Calculated properties

Q: What does r²SCAN+rVV10 give for NiGe$_{4}$ (P4/mmm, tetragonal)?
A: The mean Ni Bader volume is 12.1 Å^3 and the mean Ge Bader volume is 18.1 Å^3.

Task: estimate the r2SCAN result for Ba$_{2}$Ir$_{2}$In$_{3}$Sn (Cm, monoclinic).
Answer: mean Ba Bader volume 27.5 Å^3, mean Ir Bader volume 27.3 Å^3, mean In Bader volume 25.3 Å^3 and mean Sn Bader volume 26.5 Å^3

Task: estimate the r2SCAN result for SrMg6Ga4 (P-6m2).
Answer: mean Sr Bader volume 22.5 Å^3, mean Mg Bader volume 8.2 Å^3 and mean Ga Bader volume 41.8 Å^3

Q: What does r2SCAN give for Au$_{5}$Al (C2/m, monoclinic)?
A: The mean Au Bader volume is 19.3 Å^3 and the mean Al Bader volume is 5.9 Å^3.

Task: estimate the r²SCAN+rVV10 result for C16H10S2 (P-1).
Answer: mean C Bader volume 12.2 Å^3, mean H Bader volume 6.2 Å^3 and mean S Bader volume 25.6 Å^3

Q: What does r2SCAN give for TiPt2Zn2 (Cmmm)?
A: The mean Ti Bader volume is 9.7 Å^3, the mean Pt Bader volume is 20.0 Å^3 and the mean Zn Bader volume is 11.7 Å^3.

Task: estimate the r2SCAN result for strontium pyroniobate (Sr$_{2}$Nb$_{2}$O$_{7}$) (C2/m, monoclinic).
Answer: mean Sr Bader volume 17.8 Å^3, mean Nb Bader volume 11.2 Å^3 and mean O Bader volume 19.6 Å^3

Task: estimate the r2SCAN result for ordered Hf$_{0.5}$Zr$_{0.5}$Al (P4/mmm, tetragonal).
Answer: mean Hf Bader volume 18.3 Å^3, mean Zr Bader volume 17.2 Å^3 and mean Al Bader volume 20.1 Å^3

Q: What does r²SCAN+U give for tetrahedral lithium iron(III) oxide?
A: The mean Li Bader volume is 3.0 Å^3, the mean Fe Bader volume is 9.4 Å^3 and the mean O Bader volume is 15.8 Å^3.

Q: What does r²SCAN+rVV10 give for Ra2SbI (R-3m)?
A: The mean Ra Bader volume is 36.9 Å^3, the mean Sb Bader volume is 62.8 Å^3 and the mean I Bader volume is 60.4 Å^3.

Task: estimate the r2SCAN result for BaRh6B4 (P6/mmm).
Answer: mean Ba Bader volume 22.6 Å^3, mean Rh Bader volume 17.5 Å^3 and mean B Bader volume 7.7 Å^3

Task: estimate the r²SCAN+U result for NaLaCoWO6 (P21).
Answer: mean Na Bader volume 8.4 Å^3, mean La Bader volume 17.1 Å^3, mean Co Bader volume 9.0 Å^3, mean W Bader volume 8.6 Å^3 and mean O Bader volume 13.0 Å^3

Task: estimate the r2SCAN result for MnNiPd$_{6}$ (P4/mmm, tetragonal).
Answer: mean Mn Bader volume 10.7 Å^3, mean Ni Bader volume 11.2 Å^3 and mean Pd Bader volume 15.6 Å^3

Task: estimate the r²SCAN+rVV10 result for Na2Mg2(C2O4)3·2H2O (P21/c).
Answer: mean Na Bader volume 8.5 Å^3, mean Mg Bader volume 4.6 Å^3, mean H Bader volume 1.7 Å^3, mean C Bader volume 5.1 Å^3 and mean O Bader volume 16.7 Å^3

Q: What does r2SCAN give for Y$_{2}$MnNi$_{4}$Ge$_{3}$ (P$\bar{4}$m2, tetragonal)?
A: The mean Y Bader volume is 15.0 Å^3, the mean Mn Bader volume is 13.3 Å^3, the mean Ni Bader volume is 15.1 Å^3 and the mean Ge Bader volume is 18.1 Å^3.

Task: estimate the r2SCAN result for Sr$_{2}$Fe$_{2}$OSe$_{2}$F$_{2}$ (I4/mmm, tetragonal).
Answer: mean Sr Bader volume 16.9 Å^3, mean Fe Bader volume 10.8 Å^3, mean O Bader volume 12.8 Å^3, mean Se Bader volume 29.7 Å^3 and mean F Bader volume 13.8 Å^3

Q: What does r²SCAN+rVV10 give for Ba$_{2}$BiAlS$_{5}$ (Cmc2$_{1}$, orthorhombic)?
A: The mean Ba Bader volume is 25.9 Å^3, the mean Bi Bader volume is 22.4 Å^3, the mean Al Bader volume is 5.6 Å^3 and the mean S Bader volume is 31.8 Å^3.

Q: What does r²SCAN+U+rVV10 give for TlMnBr3 (Pnma)?
A: The mean Tl Bader volume is 29.6 Å^3, the mean Mn Bader volume is 12.3 Å^3 and the mean Br Bader volume is 33.2 Å^3.

Q: What does r²SCAN+rVV10 give for ThP$_{2}$S$_{6}$ (P4$_{2}$/m, tetragonal)?
A: The mean Th Bader volume is 20.2 Å^3, the mean P Bader volume is 10.6 Å^3 and the mean S Bader volume is 31.0 Å^3.

Q: What does r²SCAN+U give for Ra2Cu3O4Br2 (I4/mmm)?
A: The mean Ra Bader volume is 29.1 Å^3, the mean Cu Bader volume is 13.3 Å^3, the mean O Bader volume is 14.5 Å^3 and the mean Br Bader volume is 41.5 Å^3.

Task: estimate the r2SCAN result for SnV$_{2}$O$_{7}$ (Pa$\bar{3}$, cubic).
Answer: mean Sn Bader volume 9.6 Å^3, mean V Bader volume 7.8 Å^3 and mean O Bader volume 18.5 Å^3

Task: estimate the r2SCAN result for Sr$_{3}$HfGe$_{2}$O$_{9}$ (P$\bar{3}$m1, trigonal).
Answer: mean Sr Bader volume 15.4 Å^3, mean Hf Bader volume 9.4 Å^3, mean Ge Bader volume 6.0 Å^3 and mean O Bader volume 12.3 Å^3

Task: estimate the r2SCAN result for PbAm$_{2}$O$_{2}$ (I4/mmm, tetragonal).
Answer: mean Pb Bader volume 41.9 Å^3, mean Am Bader volume 20.9 Å^3 and mean O Bader volume 12.3 Å^3

Task: estimate the r2SCAN result for PbBeSiO4 (Cm).
Answer: mean Pb Bader volume 22.3 Å^3, mean Be Bader volume 1.3 Å^3, mean Si Bader volume 2.8 Å^3 and mean O Bader volume 15.5 Å^3

Task: estimate the r²SCAN+rVV10 result for RuOI$_{2}$ (Immm, orthorhombic).
Answer: mean Ru Bader volume 14.2 Å^3, mean O Bader volume 12.9 Å^3 and mean I Bader volume 35.3 Å^3

Task: estimate the r2SCAN result for CaMn$_{6}$As$_{4}$ (P$\bar{6}$m2, hexagonal).
Answer: mean Ca Bader volume 13.3 Å^3, mean Mn Bader volume 13.3 Å^3 and mean As Bader volume 24.3 Å^3

Q: What does r²SCAN+rVV10 give for SrGa$_{2}$Te$_{2}$Se$_{2}$ (Cccm, orthorhombic)?
A: The mean Sr Bader volume is 20.7 Å^3, the mean Ga Bader volume is 15.3 Å^3, the mean Te Bader volume is 41.8 Å^3 and the mean Se Bader volume is 35.8 Å^3.

Task: estimate the r2SCAN result for FrTaF6 (R-3).
Answer: mean Fr Bader volume 40.6 Å^3, mean Ta Bader volume 8.6 Å^3 and mean F Bader volume 17.1 Å^3

Q: What does r2SCAN give for Ba2AuGa5 (Cmcm)?
A: The mean Ba Bader volume is 27.1 Å^3, the mean Au Bader volume is 32.2 Å^3 and the mean Ga Bader volume is 23.3 Å^3.

Q: What does r2SCAN give for Y$_{3}$Ir$_{2}$Au (P4/mmm, tetragonal)?
A: The mean Y Bader volume is 14.3 Å^3, the mean Ir Bader volume is 27.3 Å^3 and the mean Au Bader volume is 28.4 Å^3.

Task: estimate the r²SCAN+rVV10 result for C$_{6}$H$_{14}$Bi$_{2}$I$_{8}$N$_{2}$O$_{4}$S$_{2}$ (P2$_{1}$, monoclinic).
Answer: mean I Bader volume 51.0 Å^3

Q: What does r2SCAN give for NiPt (C2/m)?
A: The mean Ni Bader volume is 10.1 Å^3 and the mean Pt Bader volume is 16.2 Å^3.